SnAu2InSb2 in P-4m2
functional: r2SCAN-L
heat of formation: 0.01 eV/atom

LiAg3TiSeS3 in R3m
functional: GGA-PBEsol
cell volume per atom: 22.6 A^3/atom

BeZn3O4 in P-4m2
functional: GGA-PBEsol
heat of formation: -1.73 eV/atom

Mg2CdZn3O6 in P3m1
functional: HSE06
cell volume per atom: 10.1 A^3/atom

V3Mo3Al2C4 in P-3m1
functional: SOGGA
cell volume per atom: 11.4 A^3/atom

Cu2Te2Se in R-3m
functional: HSE06
remark: without LO-TO splitting
highest phonon wavenumber at q = 0 (without LO–TO splitting): 173 cm⁻¹

NaZnAs in P-6m2
functional: MN12-SX
computed minimum vertical band gap: 1.071 eV

GeSi5C2 in R3m
functional: r²SCAN
unit-cell edge length a: 3.446 Å
unit-cell edge length c: 35.22 Å
theoretical density: 3.260 g/cm³
avg. NN distance r_NN: 2.071 Å

Al3NPAs in Imm2
functional: LAK
heat of formation: -0.66 eV/atom

CaTaIr2Al in I-4m2
functional: GGA-PBEsol
remark: without LO-TO splitting
highest phonon wavenumber at q = 0 (without LO–TO splitting): 329 cm⁻¹

Pt2Co5NiGe4 in Fmm2
functional: GGA-PBEsol
theoretical density: 11.24 g/cm³
avg. NN distance r_NN: 2.350 Å
unit-cell edge length a: 7.140 Å
unit cell dimension b: 7.147 Å
unit-cell edge length c: 11.97 Å
avg. distance from Ni to its 9 NNs: 2.466 Å

InFeB2O6 in R-3, uniaxially strained by -2% along [11-20]
functional: HSE06
remark: not the ground state; without LO-TO splitting
highest phonon wavenumber at q = 0 (without LO–TO splitting): 1274 cm⁻¹

TlGaPBi in Cc
functional: r2SCAN+D3(BJ)
computed VBM–CBM gap: 0.00 eV

Be2Zn2Te3S in Pm
functional: SevenNet-l3i5+D3(BJ) (machine-learned potential)
Voigt–Reuss–Hill shear modulus: 23.68 GPa
Hill-averaged Young's modulus: 61.77 GPa
highest Gamma-point phonon wavenumber of the calculated cell: 473.2 cm⁻¹
mixing energy relative to BeZnTe2 and BeZnS2 in the Pmn21 structure: 56.61 meV per atom
Poisson's ratio (Hill): 0.304
longitudinal wave speed c_L in a polycrystal: 4.045 km s⁻¹

Pt2CuAl in P4/mmm
functional: vdW-DF-cx
density of states within about 0.4 eV of the Fermi energy: 0.213 states/eV per atom

BaIn4GeSi2 in P4/mmm
functional: GGA-PBEsol
theoretical density: 5.960 g/cm³
avg. NN distance r_NN: 2.834 Å
unit-cell edge length a: 4.561 Å
unit-cell edge length c: 9.715 Å
In-site bond length averaged over the 4 nearest neighbours: 2.931 Å

Al2B2P3As in P3m1
functional: GGA-PBEsol
cell volume per atom: 16.2 A^3/atom

ScWB2 in Amm2
functional: GGA-PBEsol
Poisson's ratio (Hill): 0.182
longitudinal wave speed c_L in a polycrystal: 7.089 km s⁻¹
polycrystalline shear wave velocity: 4.422 km s⁻¹
Debye temperature from elastic constants: 649.8 K

Mg2CdZnS4 in P-4m2
functional: GGA-PBEsol
elastic stiffness coefficient c33: 79.74 GPa
elastic stiffness coefficient c44: 28.55 GPa
Poisson's ratio (Hill): 0.354
longitudinal wave speed c_L in a polycrystal: 5.218 km s⁻¹
polycrystalline shear wave velocity: 2.482 km s⁻¹
Debye temperature from elastic constants: 295.8 K

Eu2FeH6 in Fm-3m
functional: LC-ωPBE
max. atomic spin moment m_s: 6.857 Bohr magnetons

InAlPSb in Pmm2, 0.5 GPa
functional: HSE06
computed VBM–CBM gap: 0.90 eV

Ag2In in Cmcm, (001) in-plane biaxial strain of -0.75%
functional: r²SCAN
longest center-to-vertex distance in the In coordination polyhedron: 3.109 Å

body-centered cubic lithium metal
functional: r²SCAN
electron-phonon coupling constant λ: 0.444
300 K electron mean free path: 12.69 nm
experiment: Li (phase not stated): electron–phonon coupling constant 0.4 (recommended thermodynamic lambda)

Nb2Pd3Pt3 in C222
functional: r2SCAN+rVV10
remark: doubtful: it includes the strain energy of another functional's geometry
mixing energy relative to NbPd3 and NbPt3 in the I4/mmm structure: -17.57 meV per atom

BeZnSeTe in Pmm2
functional: r²SCAN
longest center-to-vertex distance in the Te coordination polyhedron: 2.594 Å

LiAgCu in P3m1
functional: SevenNet-l3i5 (machine-learned potential)
elastic stiffness coefficient c44: 21.01 GPa
Poisson's ratio (Hill): 0.358
longitudinal wave speed c_L in a polycrystal: 3.910 km s⁻¹
polycrystalline shear wave velocity: 1.840 km s⁻¹
Debye temperature from elastic constants: 250.6 K

IrPt5 in P2/m
functional: PET-OMAD-S (machine-learned potential)
highest Gamma-point phonon wavenumber of the calculated cell: 199.8 cm⁻¹

TiVSi2C4 in Pm
functional: GGA-PBEsol
density of states within about 0.4 eV of the Fermi energy: 0.430 states/eV per atom
Voigt–Reuss–Hill shear modulus: 75.99 GPa
Hill-averaged Young's modulus: 202.5 GPa
highest Gamma-point phonon wavenumber of the calculated cell: 772.7 cm⁻¹
mixing energy relative to TiSi3C4 and TiV3C4 in the Pmm2 structure: 75.58 meV per atom
Poisson's ratio (Hill): 0.333

Zn2Sn2PAs3 in C2
functional: r²SCAN
m_h* (harmonic average over directions): 0.104 m_e
highest Gamma-point phonon wavenumber of the calculated cell: 322.3 cm⁻¹

Fr2AsCl5 in I4mm, (001) in-plane biaxial strain of -0.75%
functional: GGA-PBEsol
remark: without LO-TO splitting
highest phonon wavenumber at q = 0 (without LO–TO splitting): 358 cm⁻¹

Ca2Rh3Ni in R-3m, uniaxially strained by +1% along [1-100]
functional: PET-OMat-S (machine-learned potential)
strain energy E_s: 0.762 meV per atom
stress along the uniaxial loading direction (positive for tension): 1.425 GPa

ScTiCu4GaAl in P4/mmm
functional: LAK
density of states within about 0.2 eV of the Fermi energy: 0.267 states/eV per atom